GGA-PBEsol predicts that MgCd2HgSe4 [I-42m] has a heat of formation of -0.63 eV per atom.
r²SCAN+SOC gives the Ta5Mo2 (100) surface [I4/mmm] (8.1 Å thick layer) (remark: doubtful: it includes the strain energy of another functional's geometry) a surface energy γ of 3.11 J/m^2.
r²SCAN predicts that the (111) surface of CuSn2 [Fm-3m] (11.1 Å film) has a WF of 4.23 eV.
GAM predicts that a neutral scandium vacancy defect in ScHfPt4In2 [P-6m2] (relative to the pure elements, supercell of 32 atoms) (remark: doubtful: it includes the strain energy of another functional's geometry) has a formation energy E_f of 3.05 eV.